Formula & Case & Method & Remark & Result \\
\hline
amorphous InGaZnO4 of low density (5.24 g/cm³) & O atom (neighbours Ga at 1.88 Å (which has 4 O), Zn at 1.98 Å (4 O), In at 2.24 Å (7 O); 2.75 Å from the defect) at an O vacancy (charge +1; the missing O was bonded to 1 In, 2 Ga and 1 Zn; nearest metals Ga at 1.8 Å, Ga at 1.9 Å, In at 2.7 Å, Zn at 2.9 Å and Zn at 3.7 Å) & HSE06 on r2SCAN geometries & a learned potential made the glass; this form is never the stable one in HSE06 & N$_s$↑ − N$_s$↓ in the atom's PAW sphere 0.004 electrons; l = 1 projected spin population in the atom's PAW augmentation sphere 0.056 electrons \\
amorphous SiO$_2$ surface with 4.1 OH nm⁻² & etch step (*O)3Si(OH) + HCl(g) + H2O(g) → (*O)3SiCl + H2O(g) + H2O(g) (HCl replacing OH, with H2O as the proton's relay), Si site with initial Si–O bond lengths of 1.59, 1.61, 1.64 and 1.65 Å, cell area 1.45 nm² & HSE06-D3(BJ)//r2SCAN+rVV10 & r2SCAN+rVV10 missed its lab check on barriers; a higher saddle may lie on the way; one patch of a glass that a learned potential made; one site of one small amorphous model; the saddle covers only a later part of the step; the surface is metastable, as it has a lower form & E$_a$ from the adsorbed state 1.18 eV; TS energy relative to separated reactants 0.01 eV; overall barrier height with desorption, max(E$_j$ − E$_i$) for state j after state i 1.63 eV \\